Calculated properties

| Compound | Case | Theory | Remark | Result |
|---|---|---|---|---|
| thermal ALD cycle ScCl3 → purge → Al(CH3)2Cl → purge → H2 → purge for Al3Sc on the Al/Sc-terminated (111) surface of Al3Sc | doses: 10 Pa for 2 s then 100 Pa for 10 s then 100 Pa for 10 s, with 5 s purges | a mean-field microkinetic model on r2SCAN+rVV10//rev-vdW-DF2 (worse than guessing on published processes) | this model missed its lab check; saturation is unsure, as dense layers rebuild the surface; no growth of Al3Sc, with solid ScCl3 favoured; that may be false, as this functional puts deposition too far uphill | net Al atom uptake per ALD cycle at 100 °C 0.00 atoms/nm²; net Sc atom uptake per ALD cycle at 100 °C 0.00 atoms/nm² |
| thermal atomic layer deposition of Al3Ta from sequential pulses of Ta(CH3O)5, Al(N(CH3)2)3 and H2 on the Al-terminated Al3Ta(110) surface | doses: 10 Pa for 2 s then 100 Pa for 10 s then 100 Pa for 10 s, with 5 s purges | a mean-field microkinetic model on optB88-vdW//rev-vdW-DF2 (worse than guessing on published processes) | this model missed its lab check; the model has no sink for the precursor's carbon, so any that stays limits growth; saturation is unsure, as dense layers rebuild the surface; no growth of Al3Ta, with solid TaC favoured; that may be false, as this functional puts deposition too far uphill | net Al atom uptake per ALD cycle at 100 °C 0.00 atoms/nm²; net Ta atom uptake per ALD cycle at 100 °C 0.00 atoms/nm² |
| thermal ALD of RuAl on Al-terminated RuAl(100) from Ru(acac)3, then Al(N(CH3)2)3, then H2 | doses: 10 Pa for 2 s then 100 Pa for 10 s then 100 Pa for 10 s, with 5 s purges, acac: acetylacetonate | a mean-field microkinetic model on rev-vdW-DF2 (worse than guessing on published processes) | this model missed its lab check; the model has no sink for the precursor's carbon, so any that stays limits growth; saturation is unsure, as dense layers rebuild the surface; by-products leave only because the model's crowding weakens their binding; self-limited growth, off the film's composition, with solid C favoured; not yet steady | net Al atom uptake per ALD cycle at 200 °C 0.00 atoms/nm²; net Ru atom uptake per ALD cycle at 200 °C 0.16 atoms/nm² |
| thermal ALD cycle Ir(CH2CHCH2)(CO)3 → purge → Al(CH3)2Cl → purge → H2 → purge for IrAl on the Al/Ir-terminated (110) surface of IrAl | doses: 10 Pa for 2 s then 100 Pa for 10 s then 100 Pa for 10 s, with 5 s purges | a mean-field microkinetic model on r2SCAN+rVV10//rev-vdW-DF2 (worse than guessing on published processes) | this model missed its lab check; growth from the precursor alone may be false; the model has no sink for the precursor's carbon, so any that stays limits growth; self-limited growth | net Al atom uptake per ALD cycle at 200 °C 4.1 atoms/nm²; net Ir atom uptake per ALD cycle at 200 °C 4.1 atoms/nm²; net Al atom uptake per ALD cycle at 300 °C 4.4 atoms/nm²; net Ir atom uptake per ALD cycle at 300 °C 4.2 atoms/nm²; net Al atom uptake per ALD cycle at 400 °C 18 atoms/nm²; net Ir atom uptake per ALD cycle at 400 °C 18 atoms/nm² |
| thermal TiAl ALD on the Al-terminated (110) face of γ-TiAl with Ti(CH3)Cl3 as the first reactant, AlCl3 as the second and H2 as the third | doses: 10 Pa for 2 s then 100 Pa for 10 s then 100 Pa for 10 s, with 5 s purges | a mean-field microkinetic model on rev-vdW-DF2 (worse than guessing on published processes) | this model missed its lab check; growth from the precursor alone may be false; the model has no sink for the precursor's carbon, so any that stays limits growth; saturation is unsure, as dense layers rebuild the surface; no growth of TiAl, with solid TiC favoured; that may be false, as this functional puts deposition too far uphill; the precursor alone deposits more if its residues can form a compound; not yet steady | net Al atom uptake per ALD cycle at 200 °C 0.00 atoms/nm²; net Ti atom uptake per ALD cycle at 200 °C 0.00 atoms/nm²; net Al atom uptake per ALD cycle at 300 °C -0.053 atoms/nm²; net Ti atom uptake per ALD cycle at 300 °C -0.033 atoms/nm² |
| thermal ALD of CuAl2 on Al-terminated θ-CuAl2(001) from Cu(P(CH3)3)(acac), then AlH3(N(CH3)3) | doses: 10 Pa for 2 s then 100 Pa for 10 s, with 5 s purges, acac: acetylacetonate | a mean-field microkinetic model on r2SCAN+rVV10//rev-vdW-DF2 (worse than guessing on published processes) | this model missed its lab check; the precursor already loosens a ligand as it lands; the model has no sink for the precursor's carbon, so any that stays limits growth; saturation is unsure, as dense layers rebuild the surface; the cycles deposit an excess of the co-reactant's metal, off the film's composition, with solid Al2O3 favoured; the co-reactant alone keeps depositing its own metal; may be a numerical spike | net Al atom uptake per ALD cycle at 100 °C 210 atoms/nm²; net Cu atom uptake per ALD cycle at 100 °C 1.7 atoms/nm²; net Al atom uptake per ALD cycle at 200 °C 100000 atoms/nm²; net Cu atom uptake per ALD cycle at 200 °C 0.39 atoms/nm² |
| thermal ALD cycle Co(CH2CHCH2)(CO)3 → purge → Al(CH3)3 → purge → H2 → purge for CoAl on the Al/Co-terminated (110) surface of CoAl | doses: 10 Pa for 2 s then 100 Pa for 10 s then 100 Pa for 10 s, with 5 s purges | a mean-field microkinetic model on r2SCAN+rVV10//rev-vdW-DF2 (worse than guessing on published processes) | this model missed its lab check; growth from the precursor alone may be false; the model has no sink for the precursor's carbon, so any that stays limits growth; the slab's lower magnetic state isn't used; self-limited growth, off the film's composition, with solid C favoured | net Al atom uptake per ALD cycle at 200 °C 0.93 atoms/nm²; net Co atom uptake per ALD cycle at 200 °C 1.7 atoms/nm² |
| thermal ALD of RhAl on Al/Rh-terminated RhAl(110) from RhCp(CO)2, then Al(CH3CH(CH2)CH3)3 | doses: 10 Pa for 2 s then 100 Pa for 10 s, with 5 s purges | a mean-field microkinetic model on RPBE//rev-vdW-DF2 (worse than guessing on published processes) | this model missed its lab check; the model has no sink for the precursor's carbon, so any that stays limits growth; no growth of RhAl, with solid C favoured; that may be false, as this functional puts deposition too far uphill | net Al atom uptake per ALD cycle at 100 °C 0.00 atoms/nm²; net Rh atom uptake per ALD cycle at 100 °C 0.00 atoms/nm²; net Al atom uptake per ALD cycle at 300 °C 0.00 atoms/nm²; net Rh atom uptake per ALD cycle at 300 °C 0.00 atoms/nm² |
| thermal ALD Al3Ti film deposited on the Al-terminated Al3Ti(110) substrate by dosing TiF4 before Al(CH3CH(CH2)CH3)3 in each cycle | doses: 10 Pa for 2 s then 100 Pa for 10 s, with 5 s purges | a mean-field microkinetic model on RPBE//rev-vdW-DF2 (worse than guessing on published processes) | this model missed its lab check; no growth of Al3Ti; that may be false, as this functional puts deposition too far uphill; not yet steady | net Al atom uptake per ALD cycle at 200 °C -0.094 atoms/nm²; net Ti atom uptake per ALD cycle at 200 °C -0.0093 atoms/nm² |
| thermal ALD of NiAl on Al/Ni-terminated NiAl(110) from Ni(CH2CHCH2)Cp, then Al(CH3)2Cl, then H2 | doses: 10 Pa for 2 s then 100 Pa for 10 s then 100 Pa for 10 s, with 5 s purges | a mean-field microkinetic model on optB88-vdW//rev-vdW-DF2 (worse than guessing on published processes) | this model missed its lab check; the model has no sink for the precursor's carbon, so any that stays limits growth; self-limited growth, off the film's composition, with solid C favoured | net Al atom uptake per ALD cycle at 300 °C 0.32 atoms/nm²; net Ni atom uptake per ALD cycle at 300 °C 0.21 atoms/nm²; net Al atom uptake per ALD cycle at 400 °C 0.62 atoms/nm²; net Ni atom uptake per ALD cycle at 400 °C 0.38 atoms/nm² |